First-principles data

Compound	Symmetry	Case	observed	Functional	Remark	Result
HfO2	Pca21	B on O's site, on the 4a site with 3 Hf + 1 O neighbours at a mean 2.21 Å	-	r2SCAN with HSE06 band edges	an unsure finite-size correction; the host's gap may be too narrow	(+5/+3) thermodynamic transition level above the valence band edge 3.39 eV; (+5/+3) thermodynamic transition level below the conduction band edge 2.69 eV
cubic BAs	F-43m	W on B's site	-	G₀W₀@r2SCAN + r2SCAN relaxation energies	spin-orbit coupling matters here, and is left out; less sure for a partly filled d or f shell; a charge may not be stable; not converged with the cell's size; not checked against measurements	(-1/-2) thermodynamic transition level above the valence band edge 1.90 eV
substitutional I on the S site in freestanding 1T-HfS2 monolayer	-	-	-	rev-vdW-DF2	a shallow level, mostly set by the cell's size; depends on the cell's size; such values missed their lab check	(+1/0) thermodynamic transition level above the valence band edge 0.99 eV; (+1/0) thermodynamic transition level below the conduction band edge 0.24 eV; ε(+1/0) − E_vac -5.53 eV
α-Al2O3	R-3c	interstitial Mo, in its lowest form at each charge	-	DD-r2SCAN	not checked against measurements	(+1/0) thermodynamic transition level above the valence band edge 7.26 eV; pressure coefficient of the (+1/0) transition level relative to the valence band maximum -1 meV/GPa; d[E_C − ε(+1/0)]/dP 51 meV/GPa
2H-WSe2	-	Ni substitutional on W	-	DD-RSH-CAM	less sure for a partly filled d or f shell; a charge may not be stable; this method missed its lab check	(+1/0) thermodynamic transition level above the valence band edge 0.01 eV; (+1/0) thermodynamic transition level below the conduction band edge 1.50 eV
zinc-blende Si0.5Ge0.5	-	defect pair of a Ga substitutional on Si and interstitial H, an ordered alloy, in its lowest form at each charge	-	DD-r2SCAN	the pair may not be bound; not checked against measurements	(0/-2) thermodynamic transition level above the valence band edge 1.01 eV; pressure coefficient of the (0/-2) transition level relative to the valence band maximum -21 meV/GPa; d[E_C − ε(0/-2)]/dP 4 meV/GPa
4H-SiC	P63mc	B on C's site next to a vacancy of C, in its lowest form at each charge	-	DD-r2SCAN	not checked against measurements	(0/-1) thermodynamic transition level above the valence band edge 2.25 eV; pressure coefficient of the (0/-1) transition level relative to the valence band maximum -4 meV/GPa; d[E_C − ε(0/-1)]/dP 7 meV/GPa
beta-Ga2O3	C2/m	N on O's site, on the O site with 3 Ga neighbours at a mean 1.87 Å, net spin 1 μB at charge 0 and 0 μB at charge -1, in a metastable form at charge -1	Ga2O3 (β, C2/m): defect level above the valence band = 0.165 eV (film, for N, acceptor)	r2SCAN	this method missed its lab check	(0/-1) thermodynamic transition level above the valence band edge 2.16 eV; (0/-1) thermodynamic transition level below the conduction band edge 0.86 eV
cassiterite (SnO2)	-	W substitutional on Sn, in its lowest form at each charge	-	HSE06	not checked against measurements	(+2/+1) thermodynamic transition level above the valence band edge 2.05 eV; pressure coefficient of the (+2/+1) transition level relative to the valence band maximum 0 meV/GPa; d[E_C − ε(+2/+1)]/dP 55 meV/GPa
tetragonal PbTiO3	-	interstitial Al	-	HSE06	a lower state may be missing; the host's gap is unsure; this method missed its lab check	(+3/+2) thermodynamic transition level above the valence band edge 2.50 eV; (+3/+2) thermodynamic transition level below the conduction band edge 0.64 eV
ordered Sc0.125Al0.875N	Cm	Cr substitutional on Al, an ordered alloy, on the 2a site with 4 N neighbours at a mean 1.91 Å	-	HSE06	less sure for a partly filled d or f shell; the host's gap may be too narrow; this method missed its lab check	(+2/+1) thermodynamic transition level above the valence band edge 0.54 eV; (+2/+1) thermodynamic transition level below the conduction band edge 4.84 eV; (+1/0) thermodynamic transition level above the valence band edge 2.41 eV; (+1/0) thermodynamic transition level below the conduction band edge 2.96 eV; (0/-1) thermodynamic transition level above the valence band edge 3.39 eV; (0/-1) thermodynamic transition level below the conduction band edge 1.98 eV
monoclinic ZrO2	P21/c	vacancy of O next to interstitial H, in its lowest form at each charge	-	DD-r2SCAN	not checked against measurements	(-1/-2) thermodynamic transition level above the valence band edge 5.53 eV; pressure coefficient of the (-1/-2) transition level relative to the valence band maximum 11 meV/GPa; d[E_C − ε(-1/-2)]/dP -9 meV/GPa